With HSE06//r2SCAN+rVV10, we obtain for a rearranged, initially bare monoclinic ZrO₂(001) surface at an adsorbed HCl coverage of 8.4 nm⁻² (surface unit cell of 1.07 nm²) (remark: a rebuilt layer, which a real surface needn't reach) a vacuum level shift relative to the unmodified surface, referenced to the electrostatic potential deep in the slab of 1.00 eV.